Computed values

[r2SCAN+U fit to orders] MnTaO3F (Cc), transition: Néel: paramagnetic Curie temperature θp by total-energy mapping of magnetic orders = -61 K
[r2SCAN+rVV10] stannite Cu2MnSnSe4 (I-42m): largest atom-resolved magnetic moment = 4.23 μ_B, magnetization = 0.00 T, energy of the lowest non-ferromagnetic order relative to the ferromagnetic state = -14 meV per magnetic atom
[DFT (r2SCAN)] Eu1 Mo2 Na1 O8 (I-4m2): crystallographic density Dx = 4.59 g/cm³, formation energy ΔEcp relative to the most competing phases = 52 meV/atom, cohesion energy = 5.53 eV per atom
[r2SCAN+rVV10] NaBaP (P-62m): crystallographic density Dx = 3.78 g/cm³, formation energy ΔEcp relative to the most competing phases = -76 meV/atom, cohesion energy = 3.30 eV per atom